At the SevenNet-l3i5 (machine-learned potential) level, rhombohedral HfVCSi [R3m] (remark: doubtful: it relaxed to a cell whose proportions differ from the given one's by over 8%) shows a formation energy per atom of -0.68 eV/atom.
According to GGA-PBE, hexagonal ScAuGe [P6$_3$mc] has a formation energy per atom of -0.73 eV/atom.
According to GGA-PBEsol, AlBP2 [P3m1] has a formation energy per atom of -0.20 eV/atom.
According to GGA-PBE, cubic HfS (hafnium monosulfide) [Fm$\bar{3}$m] has a formation energy per atom of -1.11 eV/atom.
According to GGA-PBEsol, rhombohedral Ge$_3$Si$_5$ [R3m] (remark: doubtful: it includes the strain energy of another functional's geometry) has a formation energy per atom of 0.02 eV/atom.
At the GGA-PBE level, monoclinic Ag$_3$Cu$_3$Sn$_2$ [Pm] (remark: doubtful: it includes the strain energy of another functional's geometry) shows a formation energy per atom of 0.10 eV/atom.
According to GGA-PBE, orthorhombic CSi$_2$O$_6$ [C222] (remark: doubtful: it includes the strain energy of another functional's geometry) has a formation energy per atom of -2.08 eV/atom.
At the LDA level, orthorhombic Ga$_2$PAs [Pmn2$_1$] shows a formation energy per atom of -0.36 eV/atom.